Simulation summary

Cu2Ga2SSe3 (space group C2) by HSE06 → cell volume per atom 21.3 Å3/atom